Simulation summary

| Compound | Symmetry | System | Method | Remark | Result |
|---|---|---|---|---|---|
| Ir5WV4 | P4/mmm | (1 1 0) surface, t_film = 5.8 Å | HISS | - | DOS within ~0.2 eV of EF 0.745 states/eV per atom |
| PtCo2Fe | P4mm | (1 1 0) surface, t_film = 7.4 Å | optB86b-vdW | - | DOS within ~0.2 eV of EF 1.106 states/eV per atom; DOS spin polarization near EF -57.12 %; maximum spin magnetic moment on a single atom 2.891 μ_B |
| InZn2AgSr | Imm2 | - | HISS | - | DOS within ~0.2 eV of EF 0.431 states/eV per atom |
| Ga3Pd2RhSc3 | P-62m | (10-10) surface, t_film = 12.6 Å | PBEsol | - | DOS within ~0.2 eV of EF 0.678 states/eV per atom |
| RuMnNbTi | P4mm | - | r2SCAN+rVV10 | - | DOS within ~0.2 eV of EF 0.286 states/eV per atom |
| InMnHf2 | P4/mmm | (1 1 0) surface, t_film = 8.9 Å | v2-sregTM | - | DOS within ~0.2 eV of EF 0.682 states/eV per atom |
| tricopper silicide (Cu3Si) | Pm-3m | - | HSE06 | - | DOS within ~0.2 eV of EF 0.211 states/eV per atom; mean magnitude of the group velocity on the Fermi surface 13.13 10⁵ m/s |
| Pd2ZrBaSb2 | P-3m1 | (11-20) surface, t_film = 9.1 Å | SOGGA | - | DOS within ~0.2 eV of EF 0.423 states/eV per atom |
| LaIr4Ge6 | - | (001) film, about 9 Å thick (on the ordered crystal's own axes), with Sn for the outermost Ge | rev-vdW-DF2 | - | DOS within ~0.2 eV of EF 0.551 states/eV per atom |
| CaAg4P2 | P42/mnm | (001) surface, 10.2 Å film | v2-sregTM | - | DOS within ~0.2 eV of EF 0.183 states/eV per atom |
| Co7Nb2 | C2/m | (0 0 1) surface, t_film = 11.7 Å | PBEsol | - | DOS within ~0.2 eV of EF 1.354 states/eV per atom; DOS spin polarization near EF -45.66 %; maximum spin magnetic moment on a single atom 1.486 μ_B |
| GaInPSb | P3m1 | - | PBEsol | - | DOS within ~0.2 eV of EF 0.168 states/eV per atom; mean magnitude of the group velocity on the Fermi surface 3.427 10⁵ m/s |
| Al8Ru | I4/mmm | (1 1 0) surface, t_film = 11.9 Å | LDA | - | DOS within ~0.2 eV of EF 0.479 states/eV per atom |
| CuInSn | F-43m | (110) surface, 4.5 Å film | HSE06 | doubtful | DOS within ~0.2 eV of EF 0.236 states/eV per atom |
| Y2CoAl | P4/mmm | (110) surface, 4.8 Å film | WC | - | DOS within ~0.2 eV of EF 1.301 states/eV per atom; maximum spin magnetic moment on a single atom 0.929 μ_B |
| Au2In3 | - | (0001) film, about 13 Å thick | r2SCAN | - | DOS within ~0.2 eV of EF 0.355 states/eV per atom |
| TiZr3Te8 | R-3m | two-dimensional (2D) nanosheet, 1L | LDA | doubtful | DOS within ~0.2 eV of EF 0.264 states/eV per atom |
| ZnRh2Y2 | C2/c | (0 1 0) surface, t_film = 5.3 Å | SG4 | - | DOS within ~0.2 eV of EF 0.628 states/eV per atom |
| In2Ag2AuPd2 | C2/m | (1 0 0) surface, t_film = 9.1 Å | r2SCAN | - | DOS within ~0.2 eV of EF 0.389 states/eV per atom |
| GaZr2N | R3m | (11-20) surface, t_film = 8.1 Å | HSE06 | - | DOS within ~0.2 eV of EF 0.461 states/eV per atom |
| InCuAgY | F-43m | (1 1 0) surface, t_film = 9.5 Å | HSE06 | - | DOS within ~0.2 eV of EF 0.432 states/eV per atom |
| GeSbTe3 | P2_1/m | - | HSE06 | doubtful | DOS within ~0.2 eV of EF 0.468 states/eV per atom |
| ZnAgMg2Ba | I4mm | (1 0 0) surface, t_film = 4.6 Å | HISS | doubtful | DOS within ~0.2 eV of EF 0.483 states/eV per atom |
| RhY2Si2 | - | slab cut parallel to the (100) plane, thickness: approx. 13 Å, indexing: ordered cell, substitution: Sc for outermost Y | N12 | - | DOS within ~0.2 eV of EF 0.687 states/eV per atom |
| Co3Fe2 | R-3m | (10-11) surface, t_film = 8.5 Å | PBEsol | not the ground state | DOS within ~0.2 eV of EF 1.096 states/eV per atom; DOS spin polarization near EF -55.02 %; maximum spin magnetic moment on a single atom 2.741 μ_B |
| ZrKTe2 | - | slab cut parallel to the (11-20) plane, approximately 8 Å thick, indexed in the unit cell of the ordered structure | vdW-DF-C09 | - | DOS within ~0.2 eV of EF 0.580 states/eV per atom |
| Pt2CuIn4 | R-3m | - | r2SCAN+SOC | - | DOS within ~0.2 eV of EF 0.422 states/eV per atom |
| Sn2Ta | P6_222 | (0001) surface, t_film = 4.9 Å | PBEsol | - | DOS within ~0.2 eV of EF 0.853 states/eV per atom |
| Ir4Ru5 | I4/mmm | - | r2SCAN+SOC | - | DOS within ~0.2 eV of EF 0.883 states/eV per atom |
| ZnPt2Fe | P4/mmm | (1 1 0) surface, t_film = 5.9 Å | WC | - | DOS within ~0.2 eV of EF 0.729 states/eV per atom; DOS spin polarization near EF -38.23 %; maximum spin magnetic moment on a single atom 3.085 μ_B |
| Co2RhSc3Ge3 | Amm2 | - | N12 | - | DOS within ~0.2 eV of EF 0.546 states/eV per atom |
| AlNiHf | P-62m | (10-10) surface, t_film = 17.7 Å | r2SCAN | - | DOS within ~0.2 eV of EF 0.464 states/eV per atom |